Calculated properties

Crystal, Space group, Case, Method, Remark, Classical energy barrier to three-dimensional migration (no ZPE) [eV], 3D diffusion barrier with r2SCAN zero-point correction [eV]
ruthenium monosilicide, "Pm-3m, #221", interstitial oxygen diffusion, RPBE on rescaled r²SCAN geometries, not checked against measurements; reaching this path from the most stable site may cost more, 0.46, 0.48
W, Pm-3n, F migration by the interstitial mechanism, r²SCAN+rVV10 on rescaled r²SCAN geometries, not checked against measurements, 0.62, 0.61